First-principles data

* orthorhombic YPtZn3 in #63: r2SCAN optical dielectric constant (real part, 633 nm) -13, imaginary part of the dielectric function at 633 nm 10
* triclinic MnIn2SeS3 in #1: r²SCAN+rVV10 elastic stiffness C45 -0.4 GPa, elastic stiffness C46 0.1 GPa, elastic stiffness C56 0.4 GPa
* ScAu2Sn in Cmcm: r2SCAN cell volume per atom 20.4 A^3/atom
* rhombohedral V2GaC in #160: r2SCAN reflectivity at 450 nm 47 %, reflectivity at 550 nm 49 %, reflectivity at 633 nm 48 %, reflectivity at 650 nm 49 %
* LaNi4Pt in Cmmm: r2SCAN volume-normalised absorption cross-section of a small spherical particle in water over 400–700 nm 15 μm²/μm³, volume-normalised absorption cross-section of a small spherical particle in water over 700–1350 nm 4.0 μm²/μm³
* hexagonal Sc2MoB6 in #191: r2SCAN number of electrons in occupied 3d states per Sc atom 1.9, mean energy of the filled scandium 3d states measured from the Fermi level -3.52 eV, number of electrons in occupied 4d states per Mo atom 5.0, mean energy of the filled molybdenum 4d states measured from the Fermi level -3.72 eV, number of electrons in occupied 2p states per B atom 2.5, mean energy of the filled boron 2p states measured from the Fermi level -4.95 eV
* monoclinic C12H9BrClN3O3 in #9: r²SCAN+rVV10 number of electrons in occupied 2p states per N atom 2.9, VBM-referenced center of mass of the occupied N 2p partial DOS -5.41 eV, number of electrons in occupied 4p states per Br atom 4.9, VBM-referenced center of mass of the occupied Br 4p partial DOS -2.86 eV, number of electrons in occupied 3p states per Cl atom 5.0, VBM-referenced center of mass of the occupied Cl 3p partial DOS -2.64 eV
* hexagonal Hf3Mn2In3 in #189: r2SCAN Hf-5d N(E_F) per eV per Hf atom 0.64, Mn-3d N(E_F) per eV per Mn atom 0.70, In-5s N(E_F) per eV per In atom 0.024, In-5p N(E_F) per eV per In atom 0.17
* NiP4O12 in C2/c: r²SCAN+U avg. Bader vol. (Ni) 7.4 Å^3, avg. Bader vol. (P) 2.9 Å^3, avg. Bader vol. (O) 15.6 Å^3
* monoclinic TiNi6Zn5 in #10: r2SCAN unscreened Drude plasma energy 3.67 eV, minimum principal-axis bare plasma energy ħω_p,min 2.75 eV, lowest volume plasmon energy E_p 13.87 eV, quasi-static Q_LSPR (−ε_1/ε_2) at 633 nm 0.13, total solar absorptance of an opaque surface 39 %, VLT (10 nm film) 21 %
* monoclinic nickel trifluoride (NiF3) in #5: r²SCAN+U shifted to the HSE06 gap RI at 589 nm (vibration direction 30° from a) 2.14, b-axis refractive index at 589 nm 2.44, RI at 589 nm (32° from the c axis) 3.32
* triclinic Li6Ir2O7 in #2: r2SCAN avg. Bader vol. (Li) 3.0 Å^3, avg. Bader vol. (Ir) 11.9 Å^3, avg. Bader vol. (O) 13.9 Å^3